Calculations on CoSi2/Si(110), with interfacial Sc with r2SCAN with HSE06 band edges (remark: this method failed its lab check) yield a Schottky barrier to the conduction band of 0.44 eV and a Schottky barrier to the valence band of 0.68 eV.
Calculations on NbAu2/GaN(000-1) with DFT-r2SCAN yield an interface energy per unit area of 1.47 J/m^2.